Computed values

WOS [Cmmm, orthorhombic], +1% uniaxial strain along [100] by GGA-PBE → electronic density of states near the Fermi level (within about 0.2 eV) 0.366 states/eV per atom, strain energy 1.644 meV/atom, longitudinal stress in uniaxial tension (+) or compression (−) 3.692 GPa
CuPtZr2 [P4/mmm, tetragonal] by r²SCAN → electronic density of states near the Fermi level (within about 0.2 eV) 0.839 states/eV per atom, ⟨vF⟩ 3.865 10⁵ m/s
L12 NbCo3 [Pm-3m], at 7.5 GPa by RPBE → electronic density of states near the Fermi level (within about 0.2 eV) 1.046 states/eV per atom, ⟨vF⟩ 2.498 10⁵ m/s
NbHf2TaSi4 [Pmmm, orthorhombic] by GGA-PBE → electronic density of states near the Fermi level (within about 0.2 eV) 0.469 states/eV per atom